crystal, system, method, remark, result
Ru(0001) with one hcp-bound O atom per four top-layer Ru atoms (2×2 periodicity), "surface Ru atom (bonded to 9 Ru, and to S of the adsorbate; 1.2 Å below the adsorbate-free surface's top heavy atom) beside intact adsorbed HexSH, adsorbate coverage of 0.99 per nm²", RPBE ΔSCF on r²SCAN+rVV10 geometries, "its lab check passed, but had no case like this", "core-level Ru 3d5/2 binding energy (from the Fermi level, calibrated to one measured line) 279.69 eV; core-level Ru 3d5/2 binding-energy shift (relative to the substrate's own line) -0.31 eV"
clean (110)-oriented RuAl surface, "surface Ru atom (bonded to 6 Al and 4 Ru, and to N of the adsorbate; 0.3 Å above the adsorbate-free surface's top heavy atom) beside intact adsorbed NO, adsorbate coverage of 1.00 per nm²", PBEsol ΔSCF on r²SCAN+rVV10 geometries, "its lab check passed, but had no case like this; its calibration, in a metal, may not carry over; at best metastable, as a reacted form is lower", "core-level Ru 3d5/2 binding energy (from the Fermi level, calibrated to one measured line) 279.83 eV"
bare Pt(111) slab, "Ru atom (in C9H9O3Ru; bonded to 7 C, and to Pt of the surface) of the adsorbed product of the step Ru(dmbd)(CO)3 → C9H9O3Ru* + H* (Ru(dmbd)(CO)3 dissociates at a C-H bond of one of the diene's methyls; dmbd = 2,3-dimethylbutadiene), adsorbate coverage of 0.94 per nm²", PBEsol ΔSCF on r²SCAN+rVV10 geometries, "its lab check passed, but had no case like this; the program warned about the relaxation's electronic state; its calibration, in a metal, may not carry over; the product may have lower forms; less sure for a transition metal in a compound", "core-level Ru 3d5/2 binding energy (from the Fermi level, calibrated to one measured line) 280.43 eV"